Compound  Case  Theory  Remark  Result
Ti-doped polar orthorhombic Hf0.5Zr0.5O2 (Pca2₁) with Ti on 12.5% of cation sites  stress-free, one Hf14Zr14Ti4O64 SQS, homogeneous ferroelectric reversal, oxygen shifting across the cation planes via the Pbcm phase  r2SCAN  not checked against measurements  energy barrier to polarisation reversal, ΔEb 131.9 meV per formula unit; relative energy of the reversed state (initial state = 0, dopants not redistributed) 1.3 meV per formula unit; ½ΔP on switching, c-axis component 73.4 μC cm⁻²
polar o-ZrO2 co-doped on the cation sublattice with Al (6.25%) and Ta (6.25%)  no applied stress, Zr28Al2Ta2O64 quasirandom supercell (one configuration), homogeneous reversal via polar-spacer layer interchange  PBEsol  not checked against measurements; another path to the same state is lower  energy barrier to polarisation reversal, ΔEb 63.6 meV per formula unit
Y-doped wurtzite Al0.67Sc0.33N with Y on 4.17% of cation sites  σ = 0, Al30Sc16Y2N48 SQS (one configuration), lowest path found for P reversal of 48 f.u., no constraint on the path  PBEsol  not checked against measurements  energy barrier to polarisation reversal, ΔEb 57.0 meV per formula unit
polar orthorhombic (Pca21) Hf0.5Zr0.5O2 with Ti on 6.25% of the cation sites  (111) film at 0% biaxial strain, one quasi-random Hf15Zr15Ti2O64 cell, lowest unconstrained path found for polarization reversal in 32 formula units  PBEsol  not checked against measurements  energy barrier to polarisation reversal, ΔEb 46.4 meV per formula unit
La-doped wurtzite AlN with La on 8.33% of cation sites  (0001) thin film, in-plane biaxial strain +3%, one Al44La4N48 quasirandom supercell, homogeneous ferroelectric switching along the path through the planar h-BN-like configuration  LDA  not checked against measurements  energy barrier to polarisation reversal, ΔEb 230.4 meV per formula unit; relative energy of the reversed state (initial state = 0, dopants not redistributed) 0.9 meV per formula unit; ½ΔP on switching, c-axis component 112.8 μC cm⁻²
(Zn, Ti)-codoped w-Al0.67Sc0.33N with Zn on 4.17% and Ti on 4.17% of cation sites  stress-free, single Al28Sc16Ti2Zn2N48 special quasirandom structure, collective polarization reversal through the hexagonal-BN-like intermediate  PBEsol  not checked against measurements; probably an upper bound  energy barrier to polarisation reversal, ΔEb 34.7 meV per formula unit
Nb-doped polar orthorhombic (Pca2_1) Hf0.5Zr0.5O2 with Nb on 12.5% of the cation sites and compensating vacancies on 3.12% of the cation sites  zero stress, one Zr14Hf13Nb4O64 SQS supercell, coherent switching path through the t-phase  LDA  not checked against measurements; the tetragonal structure is no minimum here, so the path may pass by others  energy barrier to polarisation reversal, ΔEb 58.8 meV per formula unit; relative energy of the reversed state (initial state = 0, dopants not redistributed) 5.6 meV per formula unit; ½ΔP on switching, c-axis component 58.7 μC cm⁻²
vacancy-compensated Sr-doped Pca2₁ HfO2, Sr on 3.12% of cation sites and vacancies on 1.56% of O sites  (001) film under -1% biaxial strain, one quasirandom Hf31SrO63 supercell, lowest of the unconstrained polarization-reversal paths found, 32 f.u. reversed  LDA  not checked against measurements; the path passes a structure below both polar states  energy barrier to polarisation reversal, ΔEb 33.2 meV per formula unit